Calculated properties

MGGAC predicts that KSeO2Br (P21/m) has a theoretical Eg of 2.1 eV.
MACE-MPA-0 (machine-learned potential) predicts that V6PtZn (Pm-3) has an atomic volume of 14 Å3/atom.
r²SCAN+SOC predicts that rhombohedral MgPb3Se3Te (No. 160) has an atomic volume of 32 Å3/atom.
DFT-PBEsol predicts that K2ThSnSeS3 (Pm) has a theoretical Eg of 1.3 eV.
r²SCAN+rVV10 gives cubic ScHfRuCo (No. 216) an atomic volume of 16 Å3/atom.
rVV10 gives trigonal HfPtSe3Te (No. 156) (+0.75% biaxial strain in the (0001) plane) a frequency of the lowest Γ-point optical mode (negative values denote imaginary frequencies) of 23.11 cm^-1.
PET-MAD-S 1.6 (machine-learned potential) gives monoclinic Rb2KTlI4 (No. 10) (-2.4% uniaxial strain along [100]) an energy relative to the unstrained structure of 0.874 meV per atom and a σ (uniaxial, tension positive) of -0.240 GPa.
DFT-PBEsol predicts that zinc-blende GaSb (F-43m) (+2% biaxial strain in the (001) plane, other dimensions held) has an energy relative to the unstrained structure of 7.768 meV per atom and a direction-averaged in-plane stress σip (positive for tension) of 2.117 GPa.
MACE-MPA-0 (machine-learned potential) gives cubic NiIr3 (No. 221) a formation enthalpy of 0.1 eV atom⁻¹.
r²SCAN+SOC predicts that WRu2Cu (Fm-3m) has an electronic density of states near the Fermi level (within about 0.2 eV) of 1.069 states/eV per atom and a Fermi-surface average of vF of 3.000 10⁵ m/s.
DFT-r2SCAN gives orthorhombic LiCaZn4Ga2Al2 (No. 21) (remark: doubtful: the cell and its end members may not have kept one structure) an enthalpy of mixing ΔH_mix from the I-4m2 end members CaZn2GaAl and LiZn2GaAl of 4.060 meV per atom.
DFT-r2SCAN gives CaF2-type PtAl2 (+2.25% shear strain between [001] and [110]) (remark: without LO-TO splitting) a highest optical phonon frequency at Γ of 298 cm^-1.
DFT-PBEsol predicts that orthorhombic Sc2SiO5 (No. 36) (remark: without LO-TO splitting) has a highest optical phonon frequency at Γ of 999 cm^-1.
MACE-MPA-0 (machine-learned potential) gives Cr2MoFe (Fm-3m) (remark: not the ground state; without LO-TO splitting) a highest optical phonon frequency at Γ of 222 cm^-1.
r²SCAN+D3(BJ) predicts that trigonal CdTiTeO6 (No. 149) (remark: without LO-TO splitting) has a highest optical phonon frequency at Γ of 698 cm^-1.
DFT-PBEsol gives tetragonal CaPd2GeSi (No. 107) a single-crystal elastic constant C33 of 171.5 GPa, a single-crystal elastic constant C44 of 44.29 GPa, a direction-averaged ωp of 5.212 eV, an ωp (basal plane) of 5.077 eV, a Drude plasma frequency for light polarized along c of 5.472 eV and a ρ0λ averaged over transport directions of 11.16 10⁻¹⁶ Ω m².
DFT-r2SCAN gives rhombohedral Cd3Zn2Se2Te3 (No. 160) an atomic volume of 30 Å3/atom.
DFT-r2SCAN predicts that hexagonal MoP (No. 194) has a formation enthalpy of -0.6 eV atom⁻¹.
DFT-HSE06 predicts that tetragonal Pd5In (No. 123) (on the lattice of Au5In) has an electronic density of states near the Fermi level (within about 0.2 eV) of 0.632 states/eV per atom.
vdW-DF2 gives monoclinic MgGeSbAsO8 (No. 8) a theoretical Eg of 0.8 eV.
RPA@PBEsol predicts that trigonal RuRh2Ag (No. 156) (remark: doubtful: it includes the strain energy of another functional's geometry) has a formation enthalpy of 0.2 eV atom⁻¹.
DFT-PBEsol predicts that tetragonal CaAuGa6 (No. 123) has a formation enthalpy of -0.3 eV atom⁻¹.
PBEsol+DMFT gives orthorhombic TaNbP2 (No. 25) (-1.5% biaxial strain in the (010) plane) a largest paramagnetic-state d-shell local moment at long times of 0.024 μ_B, a largest instantaneous d-electron local moment of 1.714 μ_B and a quasiparticle mass renormalisation of 1.036.
MACE-MPA-0 (machine-learned potential) gives tetragonal SrMgBeN2 (No. 107) a formation enthalpy of -0.7 eV atom⁻¹.
DFT-PBEsol gives tetragonal MnFe2Pt (No. 139) (on the lattice of MnFe2Ni) (remark: doubtful) a magnetization M of 0.3 μ_B/atom.
DFT-r2SCAN gives orthorhombic Hf2SiGe (No. 38) (on the lattice of Ti2SiGe) a theoretical Eg of 0.0 eV.
DFT-PBEsol predicts that rhombohedral K2LiSb (No. 160) has an incompressibility of 12 GPa.
DFT-r2SCAN gives tetragonal CdAs2 (No. 98) a frequency of the lowest Γ-point optical mode (negative values denote imaginary frequencies) of 51.49 cm^-1, an average lattice thermal conductivity at 300 K of 3.454 W m⁻¹ K⁻¹, a lattice thermal conductivity perpendicular to the c axis at 300 K of 2.666 W m⁻¹ K⁻¹, a lattice thermal conductivity in the c direction at 300 K of 5.030 W m⁻¹ K⁻¹ and a mean phonon thermal conductivity κph at 300 K, excluding phonon-isotope scattering of 3.478 W m⁻¹ K⁻¹.
SevenNet-l3i5 (machine-learned potential) predicts that hexagonal HfZr2 (No. 191) (-1% biaxial strain in the (0001) plane) (remark: without LO-TO splitting) has a highest optical phonon frequency at Γ of 162 cm^-1.
DFT-PBEsol predicts that tetragonal Mn2CoGa (No. 99) (remark: doubtful) has a frequency of the lowest Γ-point optical mode (negative values denote imaginary frequencies) of 187.0 cm^-1.
B3PW91 gives Al2B4N5Sb (R3) (on the lattice of Al2B4N5As) a theoretical minimum direct energy gap of 4.163 eV.
SG4 gives tetragonal TaAl2Cu (No. 123) a basal-plane resistivity scaling figure of merit (ρ0λ) of 16.38 10⁻¹⁶ Ω m² and a c-axis resistivity–mean free path product of 13.57 10⁻¹⁶ Ω m².